Simulation summary

crystal & system & functional & remark & result \\
\hline
an interstitial H2 molecule in amorphous In-Ga-Zn oxide (In:Ga:Zn = 1:3:6) & mean over sites beside voids & HSE06 (relaxed in HSE06) & a learned potential made the glass; not checked against measurements & lowest single-step barrier for H2 → M–H + OH (q = 0) 0.51 eV; minimum E_a for one intersite jump of H2 (q = 0) 0.96 eV \\
V_O filled by one H in amorphous In-Ga-O, In:Ga = 2:1 & average of 3 sites, each surrounded by 2 In + 2 Ga & HSE06 hybrid DFT & a learned potential made the glass; not checked against measurements; in r2SCAN it would probably ionise first at some sites & lowest activation energy for one-step transfer of H from metal to oxygen forming OH, charge +1 1.37 eV \\
oxygen vacancy occupied by one hydrogen atom in low-density amorphous InGaZnO4 (ρ = 5.53 g/cm³) & mean across sites & HSE06 hybrid DFT & a learned potential made the glass; not checked against measurements & ΔE‡ of the lowest-barrier H hop among metals, defect charge +1 1.46 eV; lowest activation energy for one-step transfer of H from metal to oxygen forming OH, charge +1 1.15 eV \\
H_i defect in amorphous In-Ga-Zn oxide, cation ratio In:Ga:Zn = 2:1:2 & averaged over 4 sites surrounded by 2 Zn & HSE06 hybrid DFT & a learned potential made the glass; not checked against measurements; in r2SCAN it would probably ionise first at some sites & ΔE‡ of the lowest-barrier H hop among metals, defect charge -1 0.68 eV \\
V_O filled by one H in amorphous In-Zn-O, In:Zn = 1:3 & mean across sites & HSE06 (relaxed in HSE06) & a learned potential made the glass; not checked against measurements; only 10 of 21 sites gave a value; in r2SCAN it would probably ionise first at some sites & ΔE‡ of the lowest-barrier H hop among metals, defect charge +1 1.39 eV \\
interstitial molecular H2 in amorphous gallium zinc oxide (Ga:Zn = 2:1) & averaged over sites bordering voids & HSE06 (relaxed in HSE06) & a learned potential made the glass; not checked against measurements & minimum E_a for one intersite jump of H2 (q = 0) 0.80 eV; lowest single-step barrier for H2 → M–H + OH (q = 0) 0.79 eV \\
H interstitial in amorphous Ga-Zn-O (Ga:Zn = 1:1) & mean across sites & HISS & a learned potential made the glass; not checked against measurements & lowest single-hop barrier for proton transfer to another O, charge +1 0.83 eV \\
one H substituting for O in amorphous In-Ga-Zn oxide (In:Ga:Zn = 4:1:1) & averaged over 3 sites surrounded by 3 In & HSE06 hybrid DFT & a learned potential made the glass; not checked against measurements; in r2SCAN it would probably ionise first at some sites & lowest activation energy for one-step transfer of H from metal to oxygen forming OH, charge +1 1.14 eV \\
interstitial H in amorphous In-Ga-Zn oxide (In:Ga:Zn = 1:2:1) & mean over 6 sites with 2 Ga around the hydroxyl's O & HSE06 hybrid DFT & a learned potential made the glass; not checked against measurements & lowest single-hop barrier for proton transfer to another O, charge +1 0.80 eV \\
oxygen vacancy in amorphous In2O3 & mean across sites & HISS & a learned potential made the glass; not checked against measurements & lowest single-hop barrier, charge +2, vacancy moving 0.66 eV \\
an O vacancy in amorphous In-Ga-Zn oxide (In:Ga:Zn = 1:1:4) & mean over 6 sites with 1 In + 3 Zn around the O site & HSE06 hybrid DFT & a learned potential made the glass; not checked against measurements & lowest single-hop barrier, charge +2, vacancy moving 0.44 eV \\
an O vacancy in amorphous In-Ga-Zn oxide (In:Ga:Zn = 3:1:1) & mean over 3 sites with 4 In around the O site & HSE06 hybrid DFT & a learned potential made the glass; not checked against measurements & lowest single-hop barrier, charge +2, vacancy moving 0.46 eV \\